According to r²SCAN molecular dynamics, the recoil ejection of ZnF from the surface of non-crystalline InGaZnO4 with OH, rearranged, then with added HF at an areal density of 5.2 nm⁻² (E_kick = 10.98 eV away from the surface along its normal, on ZnF as a whole incl. bridging ligands, single run, 3 Zn-O, 1 Zn-F and 1 F-Zn anchoring bonds, Zn 3.80 Å below the topmost atom, 1.16 nm² cell, 0 K, fragment tracked as kicked atoms with attached ligands, dissociated ones removed) (remark: may be off, as the trajectory didn't conserve energy well; a learned potential made the glass) has a peak binding force on the escaping fragment of 3.99 eV/Å and a height gained by the departing fragment at the maximum pull-back force of 1.06 Å.
At the r²SCAN molecular dynamics level, the recoil ejection of HfF from the surface of initially bare amorphous HfO2, then modified (added HF: 0.8 per nm²) (kick along the outward normal to the group HfF as a whole, which has 5 Hf-O bonds to the surface and whose Hf lies 2.00 Å below the highest atom, 1.19 nm² cell at 0 K, one trajectory after a recoil of 27.29 eV, the departing fragment being the kicked atoms with any ligands that hung on them, less any that have broken away) (remark: a learned potential made the glass) shows a peak binding force on the escaping fragment of 8.26 eV/Å and a height gained by the departing fragment at the maximum pull-back force of 1.88 Å.